First-principles data

We ran DFT (PBE) on trigonal titanium niobium molybdenum carbide TiNb3Mo2C3 in #156 and found that its D(E) averaged from about 0.4 eV below to about 0.4 eV above EF is 0.539 states/eV per atom.

When a neutral vacancy on the Ni sublattice (VNi) in tetragonal cobalt nickel silicide CoNiSi4 in #123 (supercell of 24 atoms) is calculated with DFT (PBEsol), the D(E) averaged from about 0.4 eV below to about 0.4 eV above EF is 0.239 states/eV per atom.